Simulation summary

With ωB97M-V//PBE0-D3(BJ), we obtain for the gas-phase reaction Sb(SH)3 → Sb(SH)2 + SH (remark: not checked against measurements) a BDE at 298 K of 247.4 kJ mol⁻¹, a G(products) − G(reactants) at 298 K and 1 bar of 203 kJ mol⁻¹, a G(products) − G(reactants) at 500 K and 1 bar of 173 kJ mol⁻¹ and a G(products) − G(reactants) at 700 K and 1 bar of 143 kJ mol⁻¹. With LAK on r2SCAN geometries, we obtain for an In atom (bonded to 5 O; to 6 O without the defect; 3.34 Å from the defect) at interstitial H (charge -1; as a hydroxyl; nearest metals Zn at 2.4 Å, Zn at 2.5 Å, Zn at 2.5 Å, Zn at 2.5 Å and Zn at 2.6 Å) in amorphous In-Zn oxide (In:Zn = 1:5) (remark: such values missed their lab check, which had only other elements; a learned potential made the glass; it may ionize in a larger cell; metals trap two of the electrons, and in HSE06 such forms are almost never as stable as charge +1) a ¹¹⁵In C_Q of 116 MHz. Calculations on polar Pca2₁ Hf0.5Zr0.5O2 with cation-site fractions of 6.25% Lu and 6.25% Ta (zero pressure, one Hf14Zr14Lu2Ta2O64 SQS) with r2SCAN+rVV10 yield a unit-cell volume per cation site of 33.52 Å^3 and a mean polar displacement of the anions from their fluorite sites of 0.287 Å. Calculations on the (011) surface of Ni2Si (Pnma) (outer planes as cut: Ni2/Ni2/Ni2/Ni2 at depths of 0.0/0.9/1.2/2.0 Å, axes: 5.0 × 3.7 × 7.0 Å) with rev-vdW-DF2 (remark: not checked against measurements) yield a vacuum work function of 4.6 eV. Experimentally, Ni2Si (Pnma) has a work function of 4.9 eV. With PBEsol (partly with r2SCAN force constants) + T-matrix and Boltzmann transport, we obtain for a hafnium dopant on a zinc site in zinc oxide (charge +2, defect conc. 1E20 cm-3, w/o free-carrier scattering) (remark: the same calculation in r2SCAN missed its lab check on dopants that give free carriers; the change in the bonds probably reaches beyond the atoms calculated; the longest shear waves are probably too slow) a mean phonon-defect scattering rate τ⁻¹ at 0.5 THz from the mass perturbation V_M alone of 0.041 ns⁻¹ and a mean phonon-defect scattering rate τ⁻¹ at 1 THz from the mass perturbation V_M alone of 0.82 ns⁻¹. Calculations on a w-AlN(0001) capacitor (Pt(111) electrodes, shorted, V = 0) (16 cation planes thick, fcc Pt strained to fit the film, abrupt single-domain model, at the interface that the polarization points toward) with r2SCAN+rVV10 (remark: not checked against measurements; an electrode reconstructed) yield an interplanar distance from the film's interfacial cation layer to the nearest electrode plane of 2.36 Å, a buckling Δz of the first electrode plane of 0.10 Å, a Bader charge summed over the near half of the electrode, per interface area of -6.87 e/nm², a mean Bader charge on the outermost nitrogen atoms of the film of -2.36 e and a Δz_max of the film's N beyond its outermost cations of -0.61 Å. Calculations on Zn substitutional at the Sn site of freestanding single-layer 1T-SnSe2 with r2SCAN+rVV10+SOC (remark: such values missed their lab check) yield a (2-/0) level relative to the valence band maximum of 1.16 eV, a (2-/0) level's depth below the conduction band minimum of -0.08 eV and a position of the 0/-2 defect transition level relative to E_vac of -5.13 eV. With ωB97M-V/SMD//B3LYP-D4, we obtain for H3O⁺-assisted hydrolysis of AlF2(H2O)–OAl(OH)2(H2O) (a cluster mimicking Al2O3) at the Al–O bond in water (with 3 extra water molecules treated explicitly, 1 mol L⁻¹ etchant, via hydrolysis) (remark: this method missed its lab check; includes the metal's uptake of water; the metal may hold too few waters; forms with a further bridge, which can be much lower, were left out) an electronic energy ΔE of the prereaction complex referenced to the free reactants of -121.8 kJ mol⁻¹, an E_el(TS) − ΣE_el(isolated reactants) for Al–O cleavage of -73.6 kJ mol⁻¹ and an electronic energy of the exit-channel complex relative to the separated-reactant asymptote of -90.8 kJ mol⁻¹. With r2SCAN meta-GGA, we obtain for a Ga atom (bonded to 4 O at 1.82 to 1.88 Å) in amorphous multicomponent oxide with In, Ga and Zn cations in a mole ratio of 2:1:1 (pristine structure from quench run 3) (remark: such values missed their lab check; a learned potential made the glass) a NQCC C_Q for Ga-71 of 17.9 MHz and a η (EFG) of 0.37. Calculations on the reaction Rh(acac)(cod)* → Rh(cod)* + acac* on Rh(111) precovered with 3.8 NH per nm² (1.57 nm² cell, acac: acetylacetonate, cod: 1,5-cyclooctadiene) with rev-vdW-DF2 (remark: this method missed its lab check on clean surfaces' barriers; DFT didn't follow the whole path; the clean surface's value is doubtful) yield a ΔΔE_TS (covered − clean, each vs. gas phase) of 0.76 eV. With HSE06+rVV10 on r2SCAN+rVV10 geometries, we obtain for lone K atom on a substrate-free pristine 1T-SnS2 single layer (remark: not checked against measurements; may not be converged) an out-of-plane migration barrier through the layer from the landing site of 5.17 eV. Calculations on neutral Si–O bond hydrolysis in Si(OSiH3)F2–OSiH3 (SiO2 cluster model) in water (model with 3 extra explicit waters, reacting associatively in pure water) with LC-ωPBE-D3(BJ)/SMD//B3LYP-D4 (remark: this method missed its lab check) yield an activation free energy at 25 °C (largest rise from the reactants or any earlier minimum) of 47.8 kJ mol⁻¹ and a common logarithm of the transition-state theory (TST) rate per bond per second in pure water at 25 °C of 4.4.